r2SCAN predicts that In at the Ga position in chalcopyrite silver gallium selenide (site fraction 1/8) has a unit-cell parameter a of 6.033 Å, a lattice parameter c of 11.11 Å, an average distance from the dopant site to its 4 nearest neighbors of 2.594 Å and a per-atom volume change ΔV/V_0 of 1.572 %.